Calculated properties

cyclo[C(C(C)(CH2))CHCHC(CH2)CHCH]* + O* → cyclo[C(C(C)(CH))CHCHC(CH2)CHCH]* + OH* on Ru(0001) / rev-vdW-DF2 (remark: not checked against measurements) / reaction energy with each species adsorbed separately 0.88 eV
loss of one Cl atom from adsorbed BCl3 to the Mo(110) surface, leaving BCl2* and Cl* / RPBE//rev-vdW-DF2 (remark: not checked against measurements) / reaction energy with each species adsorbed separately -0.86 eV
a-SiO2 with an OH site density of 4.1 sites/nm², reaction O-[C4H12NSi]* + RuCp2 → O-Ru(C5H5)* + [C4H12NSi]C5H5 (RuCp2 = bis(cyclopentadienyl)ruthenium) at a full inhibitor layer of bis(dimethylamino)dimethylsilane (bound by SiMe2(NMe2)2 + H* → SiC4H12N* + C2H7N; 2.1 per nm²), less one molecule per cell,, 1.45 nm² surface unit cell / ωB97M-V//r2SCAN+rVV10 (remark: not checked against measurements; one patch of a glass that a learned potential made; the reference layer relaxed to a lower form; the slab has a lower form) / ΔEr for forming the adsorbed products from the non-interacting reactants 2.55 eV / reaction energy including product desorption, relative to the separated reactants 3.60 eV